Computed values

rev-vdW-DF2 gives Mo((CH3)3CN)2(N(CH3)2)2 adsorbed on Mo/Si-terminated tetragonal MoSi2(110) a shortest Mo–Si bond length between adsorbate and surface of 2.52 Å, a nearest-neighbour distance from adsorbate Mo to surface Mo of 2.98 Å, a shortest H–Mo bond length between adsorbate and surface of 2.09 Å, a shortest N–Mo bond length between adsorbate and surface of 1.94 Å, a d_C–C of the adsorbed species of 1.54 Å and a longest Mo-N bond length in the adsorbate of 2.35 Å.

rev-vdW-DF2 gives MoOI4/Mo3Si(110) (Si-terminated) a shortest Mo–Si bond length between adsorbate and surface of 2.56 Å, a nearest-neighbour distance from adsorbate Mo to surface Mo of 2.56 Å, a shortest I–Mo bond length between adsorbate and surface of 2.80 Å, a shortest I–Si bond length between adsorbate and surface of 2.59 Å, a shortest O–Si bond length between adsorbate and surface of 1.70 Å and a shortest O–Mo bond length between adsorbate and surface of 2.13 Å.